crystal & space group & system & theory & remark & surface energy [J m-2] \\
\hline
(010)-oriented MnP-type GePt surface & Pnma, #62 & 5.5-Å-thick slab & DFT (LDA) & doubtful: it includes the strain energy of another functional's geometry & 1.6 \\